DFT results

Ga5NPAs3 (Cm) | DFT-HSE06 | calculated bandgap energy: 0.60 eV
Zr2CuP (zirconium copper phosphide) (Amm2), neutral phosphorus vacancy defect (Vac(P)), 28-atom supercell | DFT-HSE06 | mean density of states in a window of roughly ±0.4 eV centred on E_F: 0.535 states/eV per atom
Co-Pd compound Co5Pd (P4/mmm) | DFT-PBEsol | ΔE_f: 0.06 eV per atom
W2SSe2Te (P3m1), neutral tungsten vacancy defect (Vac(W)) (next to 3 Se and 3 Te), 24-atom supercell, elemental reference states | r2SCAN+rVV10 (remark: doubtful: it includes the strain energy of another functional's geometry) | formation energy: 3.12 eV
Cs2CoSiO4 (Cmc21), B substituting for Si, 1 in 4 | MGGAC | net spin magnetic moment per cell: 13 Bohr magnetons | largest atomic spin magnetic moment: 2.909 Bohr magnetons
Co-Al compound CoAl2 (P4/mmm), neutral aluminum vacancy defect (Vac(Al)), 24-atom simulation cell, Al-rich chemical potentials | DFT-PBEsol | formation energy: 2.24 eV
In7P6As (Cm) | r2SCAN+SOC (remark: doubtful: it includes the strain energy of another functional's geometry) | ΔE_f: -0.38 eV per atom
Ti-V-Mo compound TiV2Mo (Fm-3m) | HSEsol | mean density of states in a window of roughly ±0.2 eV centred on E_F: 1.403 states/eV per atom | mean carrier speed at the Fermi energy: 4.405 10⁵ m/s